Task: estimate the r²SCAN result for Zr12TiSn3O32 (I-43m).
Answer: calculated bandgap energy 4.11 eV

Task: estimate the HSE result for trirutile MgBi2O6.
Answer: calculated bandgap energy 1.09 eV
Experiment gives it a band gap of 1.8 eV (approximate, n-type conducting).

Task: estimate the HSEsol result for Ir7NiN16 (P1).
Answer: calculated bandgap energy 0.36 eV

Q: What does an optimally tuned hybrid with spin-orbit coupling give for thortveitite-type V2Cd2O7?
A: The calculated bandgap energy is 4.42 eV.

Task: estimate the r²SCAN result for LiMgPdSb (F-43m).
Answer: calculated bandgap energy 0.00 eV

Task: estimate the HSE result for La2O2Te (I4/mmm).
Answer: calculated bandgap energy 2.80 eV

Task: estimate the G0W0 with spin-orbit coupling result for Ca8Nb7VO32 (P1).
Answer: calculated bandgap energy 3.90 eV

Task: estimate the HSE result for AgZn2InTe4 (Pm).
Answer: calculated bandgap energy 0.88 eV

Q: What does G0W0 with spin-orbit coupling give for Rb2Hg3Se4 (Ibam)?
A: The calculated bandgap energy is 2.49 eV.

Q: What does r²SCAN give for Mn3MoS6 (P-1)?
A: The calculated bandgap energy is 0.00 eV.

Task: estimate the optB86b-vdW result for CaSn4Te5 (R-3m).
Answer: calculated bandgap energy 0.33 eV

Task: estimate the HSE result for GaIn2Cu3Se6 (C2).
Answer: calculated bandgap energy 0.95 eV